crystal, case, method, remark, result
reaction Ru(cyclo[C(CH(CH2)(CH3))CHCHC(CH3)CHCH])* → Ru* + cyclo[C(CH(CH2)(CH3))CHCHC(CH3)CHCH]* on Ru(10-15), -, harmonic transition-state theory on r2SCAN+rVV10//rev-vdW-DF2, "the same calculation in rev-vdW-DF2 missed its lab check on barriers; the barrier may be far too high, as the path may not begin at the reactant's lowest pose", "log10 k_fwd (s⁻¹) at 200 °C 3.5; log10 k_fwd (s⁻¹) at 300 °C 5.2; log10 k_fwd (s⁻¹) at 400 °C 6.5; log10 of the reverse rate constant in s⁻¹ at 300 °C, per site at unit coverages 6.7"
reaction Mo((CH3)3CN)2(N(CH3)2)2* → Mo((CH3)3CN)2(N(CH3)2)* + N(CH3)2* on Mo(110) precovered with 3.4 N(CH3)2 per nm², 1.75 nm² cell, harmonic transition-state theory on optB88-vdW//rev-vdW-DF2, "the same calculation in rev-vdW-DF2 missed its lab check on clean surfaces' barriers; may be too fast, as any rise to the separated fragments isn't counted", "log10 k_fwd (s⁻¹) at 200 °C -5.6; log10 k_fwd (s⁻¹) at 300 °C -3.5; log10 k_fwd (s⁻¹) at 400 °C -2.1; log10 γ (reaction probability per gas-phase collision with the surface, no blocking by the layer, 300 °C) -15.2"